Al2O3 film on the As-terminated In0.5Ga0.5As(001) substrate, Ga atom (bonded to 1 S at 2.28 Å and 3 As at 2.49 to 2.54 Å; bonded to the added S; 2.5 Å into the In0.5Ga0.5As from the interface) at an As dangling bond (backed by one As, one Ga and one In) with S in place of the As (charge -2; 1.0 Å into the In0.5Ga0.5As from the interface) in a stack by r²SCAN ΔSCF on HSE06 geometries (remark: atoms' shifts narrowly missed their lab check; one small model of the interface; the alloy is an ordered stand-in; includes a wider rearrangement of the stack) => core-level Ga 2p binding-energy shift (relative to the mean line inside the In0.5Ga0.5As without the defect) -0.52 eV
a-InGaO (In:Ga = 1:5), Ga atom (with a share of the trapped electrons; neighbours O at 1.86, 1.91 and 1.96 Å; nearest metal Ga at 2.42 Å; 1.7 Å from the defect) at an O vacancy (charge 0; the missing O was bonded to 3 Ga; nearest metals Ga at 1.7 Å, Ga at 2.2 Å, Ga at 2.2 Å, Ga at 3.4 Å and Ga at 3.5 Å) by r²SCAN ΔSCF (remark: not checked against measurements; a learned potential made the glass; includes a lasting rearrangement of the glass) => core-level Ga 2p binding-energy shift (relative to its element's mean in the defect-free film) -0.23 eV
a-GaZnO (Ga:Zn = 1:1), Ga atom (neighbours O at 1.85, 1.89, 1.96 and 2.24 Å; H at 1.60 Å; nearest metal Ga at 2.89 Å; 1.6 Å from the defect) at an O vacancy holding one H (charge +1; as H on metal; the missing O was bonded to 2 Ga and 1 Zn; nearest metals Ga at 1.8 Å, Zn at 2.0 Å, Ga at 3.1 Å, Ga at 3.5 Å and Zn at 3.6 Å) by LAK ΔSCF on r²SCAN geometries (remark: not checked against measurements; a learned potential made the glass; without the cell's charged background, about 0.2 eV higher per unit of positive charge) => core-level Ga 2p binding-energy shift (relative to its element's mean in the defect-free film) 0.30 eV
amorphous 2:1:1 indium-gallium-zinc oxide, Ga atom (neighbours O at 1.83, 1.87 and 1.95 Å; H at 1.53 Å; nearest metal Zn at 2.78 Å; 1.53 Å from the defect) at an O vacancy with one H 3.1 Å away (charge -1; as H on metal; the missing O was bonded to 1 Ga and 2 Zn; the metals nearest to the vacant site are Zn at 1.6 Å, Ga at 1.6 Å, Zn at 2.2 Å, Zn at 2.6 Å and In at 3.3 Å) by HSE06 ΔSCF on r²SCAN geometries (remark: not checked against measurements; a learned potential made the glass; the structure isn't a minimum in HSE06; it may ionize in a larger cell; metals trap two of the electrons, and in HSE06 such forms are almost never as stable as charge +1; without the cell's charged background, about 0.2 eV higher per unit of positive charge) => core-level Ga 2p binding-energy shift (relative to its element's mean in the defect-free film) 0.21 eV